Computed values

We ran harmonic transition-state theory on RPBE//rev-vdW-DF2 on *CH$_3$CH$_2$OH → *CH$_3$CHOH + *H on CH$_2$CHCH$_2$*-precovered Ru(0001), 2.9 CH$_2$CHCH$_2$* nm⁻² (supercell area of 1.02 nm²) (remark: the reactant is unbound in this method, so this means little) and found that its log10 of the forward rate constant in s⁻¹ at 200 °C is 1.0, its log10 of the forward rate constant in s⁻¹ at 300 °C is 2.9 and its log10 of the forward rate constant in s⁻¹ at 400 °C is 4.3.
When scission of surface-bound CHCCCO into surface-bound CHCC and CO on Ir(100) is calculated with harmonic transition-state theory on rev-vdW-DF2 (remark: this method missed its lab check on barriers), the log10 of the forward rate constant in s⁻¹ at 200 °C is 8.5, the log10 of the forward rate constant in s⁻¹ at 300 °C is 9.4, the log10 of the forward rate constant in s⁻¹ at 400 °C is 10.0 and the log10 of the reverse rate coefficient in s⁻¹ per surface site at 300 °C, for unit coverages of the reacting species is 3.0.
When the surface step SiCl$_4$* → SiCl$_3$* + Cl* on the Ni termination of δ-Ni$_2$Si(100) (cell axes b < a < c) covered beforehand with 2.9 CH$_2$CHCH$_2$ per nm² (supercell area of 1.05 nm²) is calculated with harmonic transition-state theory on r2SCAN+rVV10//rev-vdW-DF2 (remark: the same calculation in rev-vdW-DF2 missed its lab check on clean surfaces' barriers; the layer rearranges into a higher form than its reference, and a lower one may exist; may be too fast, as any rise to the separated fragments isn't counted), the log10 of the forward rate constant in s⁻¹ at 200 °C is 2.0, the log10 of the forward rate constant in s⁻¹ at 300 °C is 3.7, the log10 of the forward rate constant in s⁻¹ at 400 °C is 4.9 and the log10 of the reactive uptake coefficient at 300 °C, excluding site blocking by the layer is -7.9.
When the reaction NiCl$_2$* + Al* → AlCl* + NiCl* on Al-terminated Ni$_2$Al$_3$(10$\bar{1}$1) is calculated with harmonic transition-state theory on optB88-vdW//rev-vdW-DF2 (remark: the same calculation in rev-vdW-DF2 missed its lab check on barriers; the saddle is only one stage's, and another may be higher; DFT didn't follow the whole path), the log10 of the forward rate constant in s⁻¹ at 200 °C, per site at unit coverages is 4.5, the log10 of the forward rate constant in s⁻¹ at 300 °C, per site at unit coverages is 5.9, the log10 of the forward rate constant in s⁻¹ at 400 °C, per site at unit coverages is 6.9 and the log10 of the reverse rate coefficient in s⁻¹ per surface site at 300 °C, for unit coverages of the reacting species is 6.2.
When the reaction Pt(CH3)3(Cp)* → Pt(CH2)(CH3)2(Cp)* + H* on Si-terminated PtSi(011) (axes b < a < c) precovered with 2.5 H per nm² (supercell area of 1.58 nm²) is calculated with harmonic transition-state theory on rev-vdW-DF2 (remark: this method missed its lab check on clean surfaces' barriers; may be too fast, as any rise to the separated fragments isn't counted), the log10 of the forward rate constant in s⁻¹ at 200 °C is 2.4, the log10 of the forward rate constant in s⁻¹ at 300 °C is 4.0 and the log10 of the forward rate constant in s⁻¹ at 400 °C is 5.2.
We ran harmonic transition-state theory on rev-vdW-DF2 on WF$_6$* → WF$_5$* + F* on Si-terminated tetragonal WSi$_2$(112) with 14.5 F/nm² preadsorbed (supercell area of 1.24 nm²) (remark: this method missed its lab check on clean surfaces' barriers; the surface itself rearranges; the layer rearranges into a lower form than its reference; the barrier may be too high, as the path starts above the reactants' lowest state; counts from the reactant's rearranged layer; the top may be too high, as its layer is in a higher form than the reactant's; may include a further rebuilding of the surface; no saddle, and the path may rise further; may be too fast, as any rise to the separated fragments isn't counted) and found that its log10 of the forward rate constant in s⁻¹ at 200 °C is -0.7, its log10 of the forward rate constant in s⁻¹ at 300 °C is 1.7 and its log10 of the forward rate constant in s⁻¹ at 400 °C is 3.4.
When the reaction Al(CH3CH(CH2)CH3)3F* + ZrF3* → Al(CH3CH(CH2)CH3)2F* + Zr(CH3CH(CH2)CH3)F3* on Al-terminated D023-ZrAl3(110) is calculated with harmonic transition-state theory on rev-vdW-DF2 (remark: this method missed its lab check on barriers; the barrier may be too low, as DFT didn't follow the whole path), the log10 of the forward rate constant in s⁻¹ at 200 °C, per site at unit coverages is 7.6, the log10 of the forward rate constant in s⁻¹ at 300 °C, per site at unit coverages is 8.2, the log10 of the forward rate constant in s⁻¹ at 400 °C, per site at unit coverages is 8.6 and the log10 of the reverse rate coefficient in s⁻¹ per surface site at 300 °C, for unit coverages of the reacting species is 2.1.
When SiCl$_3$OH(ads) → SiCl$_3$(ads) + OH(ads) on Mo/Si-terminated t-MoSi$_2$(110) is calculated with harmonic transition-state theory on RPBE//rev-vdW-DF2, the log10 of the forward rate constant in s⁻¹ at 200 °C is 3.8, the log10 of the forward rate constant in s⁻¹ at 300 °C is 5.3, the log10 of the forward rate constant in s⁻¹ at 400 °C is 6.3, the log10 of the reverse rate coefficient in s⁻¹ per surface site at 300 °C, for unit coverages of the reacting species is 7.2 and the log10 of the reactive uptake coefficient per gas-surface collision at T = 300 °C is -9.6.
We ran harmonic transition-state theory on rev-vdW-DF2 on the reaction RuH(PF3)* → RuH* + PF3* on Al/Ru-terminated RuAl(110) (remark: this method missed its lab check on barriers; a ligand is bound by another atom than usual; the saddle has no imaginary mode on a rigid slab) and found that its log10 of the forward rate constant in s⁻¹ at 200 °C is 11.6, its log10 of the forward rate constant in s⁻¹ at 300 °C is 11.8 and its log10 of the forward rate constant in s⁻¹ at 400 °C is 11.9.
We ran harmonic transition-state theory on r2SCAN+rVV10//rev-vdW-DF2 on the reaction AlH2(hfac)* → AlH(hfac)* + H* on Al/Cu-terminated θ-CuAl2(101) (hfac: hexafluoroacetylacetonate) (remark: the same calculation in rev-vdW-DF2 missed its lab check on barriers; the barrier may be too low, as DFT didn't follow the whole path) and found that its log10 of the forward rate constant in s⁻¹ at 200 °C is 9.9, its log10 of the forward rate constant in s⁻¹ at 300 °C is 10.5, its log10 of the forward rate constant in s⁻¹ at 400 °C is 10.9, its log10 of the reverse rate coefficient in s⁻¹ per surface site at 300 °C, for unit coverages of the reacting species is 7.0 and its log10 of the reactive uptake coefficient per gas-surface collision at T = 300 °C is 0.0.
We ran harmonic transition-state theory on RPBE//rev-vdW-DF2 on the reaction MoCp(CO)2(NO)* → MoCp(CO)(NO)* + CO* on Mo(110) precovered with 6.8 O per nm² (1.75 nm² cell) (remark: an adsorbed state may be short-lived; the barrier may be too high, as the path starts above the reactants' lowest state; may be too fast, as any rise to the separated fragments isn't counted) and found that its log10 of the forward rate constant in s⁻¹ at 200 °C is 2.4, its log10 of the forward rate constant in s⁻¹ at 300 °C is 4.3 and its log10 of the forward rate constant in s⁻¹ at 400 °C is 5.7.
We ran harmonic transition-state theory on RPBE//rev-vdW-DF2 on CH$_3$O* → CH$_3$* + O* on Si-terminated HfSi(210) (b < c < a) (remark: a structure isn't fully relaxed) and found that its log10 of the forward rate constant in s⁻¹ at 200 °C is -4.2, its log10 of the forward rate constant in s⁻¹ at 300 °C is -1.2, its log10 of the forward rate constant in s⁻¹ at 400 °C is 0.8 and its log10 of the reverse rate coefficient in s⁻¹ per surface site at 300 °C, for unit coverages of the reacting species is -3.8.
We ran harmonic transition-state theory on optB88-vdW//rev-vdW-DF2 on the reaction Rh(C2H4)2(acac)* + O* → Rh(CH3C(O)CHC(CH2)O)(C2H4)2* + OH* on Rh(211) precovered with 7.9 O per nm² (1.78 nm² cell, acac: acetylacetonate) (remark: the same calculation in rev-vdW-DF2 missed its lab check on clean surfaces' barriers; the surface itself rearranges; the layer rearranges into a higher form than its reference, and a lower one may exist; the barrier may be too high, as the path starts above the reactants' lowest state; may be too fast, as any rise to the separated fragments isn't counted) and found that its log10 of the forward rate constant in s⁻¹ at 200 °C, per site at unit coverages is -4.6, its log10 of the forward rate constant in s⁻¹ at 300 °C, per site at unit coverages is -1.8 and its log10 of the forward rate constant in s⁻¹ at 400 °C, per site at unit coverages is 0.2.
When CoH(PF$_3$)$_4$(ads) → Co(PF$_3$)$_4$(ads) + H(ads) on CoSi$_2$(110) with mixed Co/Si termination is calculated with harmonic transition-state theory on rev-vdW-DF2 (remark: this method missed its lab check on barriers), the log10 of the forward rate constant in s⁻¹ at 200 °C is 8.0, the log10 of the forward rate constant in s⁻¹ at 300 °C is 8.8, the log10 of the forward rate constant in s⁻¹ at 400 °C is 9.5, the log10 of the reverse rate coefficient in s⁻¹ per surface site at 300 °C, for unit coverages of the reacting species is 11.8 and the log10 of the reactive uptake coefficient per gas-surface collision at T = 300 °C is -4.4.
We ran harmonic transition-state theory on r2SCAN+rVV10//rev-vdW-DF2 on the reaction Ni(cyclo[C(CHCH3)CHCHCHCH])* → Ni* + cyclo[C(CHCH3)CHCHCHCH]* on Al-terminated NiAl(100) (remark: the same calculation in rev-vdW-DF2 missed its lab check on barriers; the saddle is mainly another motion than the bond's breaking) and found that its log10 of the forward rate constant in s⁻¹ at 200 °C is 4.9, its log10 of the forward rate constant in s⁻¹ at 300 °C is 6.3, its log10 of the forward rate constant in s⁻¹ at 400 °C is 7.2 and its log10 of the reverse rate coefficient in s⁻¹ per surface site at 300 °C, for unit coverages of the reacting species is 7.1.
We ran harmonic transition-state theory on RPBE//rev-vdW-DF2 on H atom transfer from adsorbed CH$_3$C(CH$_2$)CH$_3$ to the Si-terminated Mo$_5$Si$_3$(110) surface, leaving CH$_3$C(CH)CH$_3$* and found that its log10 of the forward rate constant in s⁻¹ at 200 °C is 4.3, its log10 of the forward rate constant in s⁻¹ at 300 °C is 5.8, its log10 of the forward rate constant in s⁻¹ at 400 °C is 6.8, its log10 of the reverse rate coefficient in s⁻¹ per surface site at 300 °C, for unit coverages of the reacting species is 7.9 and its log10 of the reactive uptake coefficient per gas-surface collision at T = 300 °C is -8.5.